Q: What does DFT (PBE) give for K4ZnBiAs (R3m)?
A: The electron effective mass m* is 0.20 m₀.

Task: estimate the rVV10 result for ScB2N3 (Fmm2).
Answer: electron effective mass m* 0.56 m₀

Q: What does DFT (PBEsol) give for PbNb2O6 (R3) (biaxial ε_∥ = +1.5%, (0001) plane) (remark: doubtful)?
A: The electron effective mass m* is 3.82 m₀.

Q: What does DFT (PBEsol) give for Rb2Ni3S4 (Fmmm)?
A: The electron effective mass m* is 1.06 m₀.